Computed values

Ca2H6Ru [Fm-3m, No. 225] was studied in r2SCAN, from the elastic constants, where its polycrystalline P-wave velocity V_P equals 6.01 km/s, its transverse elastic wave velocity v_t of the polycrystalline material equals 3.66 km/s and its elastic Debye temperature equals 552 K.
Within r2SCAN, from the elastic constants, Zr2GeTe [P63/mmc] is found to have a polycrystalline P-wave velocity V_P of 5.07 km/s, a transverse elastic wave velocity v_t of the polycrystalline material of 2.88 km/s and an elastic Debye temperature of 331 K.